Simulation summary

SrAuSb in P-6m2, hexagonal, +0.8% uniaxial strain parallel to [11-20] by HSE06 hybrid DFT → calculated band-gap energy 0.00 eV
GaAlB2N4 in R3m, rhombohedral by r2SCAN50 → calculated band-gap energy 6.96 eV
PbSnSSe in R3m, rhombohedral, under biaxial strain of +2.4% in the (0001) plane by r2SCAN meta-GGA → calculated band-gap energy 0.00 eV
Sc7AlN8 in Cmmm, orthorhombic by DFT (PBEsol) (remark: doubtful: the gap is so narrow that the bands may be crossed or inverted) → calculated band-gap energy 0.04 eV
Be2CdSSe2 in Cmc21, orthorhombic, at the lattice parameters of Be2ZnSSe2 by HSE06 hybrid DFT → calculated band-gap energy 3.85 eV
Sr5MgS6 in C2/m by DFT-LDA → calculated band-gap energy 2.33 eV
MnHfF6 in R-3, on the lattice of MnTiF6 by DFT (PBEsol) → calculated band-gap energy 2.69 eV
In5B2NSb6 in R3m, rhombohedral by HSE12+SOC → calculated band-gap energy 0.00 eV